GdCmS$_3$ in No. 62
functional: DFT-r2SCAN
energy above hull (E$_{hull}$): 0.0 meV/atom
atomisation energy per atom: 5.65 eV atom⁻¹
mass per unit volume: 7.36 g/cm^3
M$_{tot}$: 0.00 μB per formula unit
SOC-corrected formation energy: -2.300 eV atom⁻¹

Ce(AsO$_4$)Cl in No. 12
functional: DFT-r2SCAN
V$_{zz}$(Ce): 2.62 ×10²¹ V/m²
electric field gradient asymmetry η at the cerium nucleus: 1
V$_{zz}$(As): 5.17 ×10²¹ V/m²
electric field gradient asymmetry η at the arsenic nucleus: 0.43
magnitude of e²qQ/h at the As site: 38.9 MHz
highest nuclear quadrupole resonance frequency of arsenic: 20.0 MHz

PbCdMn2F8 in Cmmm
functional: r2SCAN+U
conduction-band density-of-states effective mass: 0.78 mₑ
effective density of states in the conduction band at room temperature: 1.7e+19 cm^-3
energy distance to the next-lowest conduction band with the same spin orientation: 1.42 eV
m$_h$*: 5.9 mₑ
DOS effective mass m*$_{DOS}$ (holes): 11 mₑ
valence band effective density of states N$_v$ at room temperature: 8.9e+20 cm^-3

SrCaAgSb in No. 216
functional: r2SCAN+rVV10
average volume of strontium atoms by Bader partitioning: 19.7 Å³
average volume of calcium atoms by Bader partitioning: 15.6 Å³
average volume of silver atoms by Bader partitioning: 33.5 Å³
average volume of antimony atoms by Bader partitioning: 45.0 Å³

Au2InGaO6 in C2/c
functional: DFT-r2SCAN
n(Au 5d) per atom summed over filled states: 8.8
mean energy of the filled gold 5d states measured from the valence band edge: -3.97 eV
n(In 5s) per atom summed over filled states: 0.6
mean energy of the filled indium 5s states measured from the valence band edge: -5.37 eV
n(In 5p) per atom summed over filled states: 0.7
mean energy of the filled indium 5p states measured from the valence band edge: -3.84 eV

ScPuBr$_4$ in No. 2
functional: DFT-HSE06
calculated E$_g$^dir: 0.88 eV

BaRhAl$_{11}$ in No. 12
functional: DFT-r2SCAN
real part of the dielectric constant at a wavelength of 633 nm: -19
dielectric loss factor ε″ at 633 nm wavelength: 30

TiAuIn in P63/mmc
functional: DFT-r2SCAN
optical reflectivity R at 450 nm: 46 %
optical reflectivity R at 550 nm: 50 %
optical reflectivity R at 633 nm: 53 %
optical reflectivity R at 650 nm: 54 %

tetragonal scheelite bismuth vanadium tetraoxide
functional: DFT-r2SCAN
n(O 2p) per atom summed over filled states: 4.8
mean energy of the filled oxygen 2p states measured from the valence band edge: -2.72 eV

Ba$_2$NdBiO$_6$ in No. 12
functional: DFT-r2SCAN
V$_{zz}$(Ba): -6.14 ×10²¹ V/m²
electric field gradient asymmetry η at the barium nucleus: 0.64
magnitude of e²qQ/h at the Ba site: 35.1 MHz
highest nuclear quadrupole resonance frequency of barium: 18.7 MHz
V$_{zz}$(Bi): -1.39 ×10²¹ V/m²
electric field gradient asymmetry η at the bismuth nucleus: 0.65

MgIr$_6$Ga$_5$ in No. 65
functional: DFT-r2SCAN
n(Ir 5d) per atom summed over filled states: 8.2
barycentre of the filled part of the Ir 5d band referenced to the Fermi energy: -3.47 eV
n(Ga 4s) per atom summed over filled states: 1.0
barycentre of the filled part of the Ga 4s band referenced to the Fermi energy: -8.64 eV
n(Ga 4p) per atom summed over filled states: 2.3
barycentre of the filled part of the Ga 4p band referenced to the Fermi energy: -5.31 eV

Sr3AlO4F in I4/mcm
functional: DFT-r2SCAN
n(Al 3p) per atom summed over filled states: 0.7
mean energy of the filled aluminum 3p states measured from the valence band edge: -2.58 eV
n(O 2p) per atom summed over filled states: 5.3
mean energy of the filled oxygen 2p states measured from the valence band edge: -1.60 eV
n(F 2p) per atom summed over filled states: 5.7
mean energy of the filled fluorine 2p states measured from the valence band edge: -4.65 eV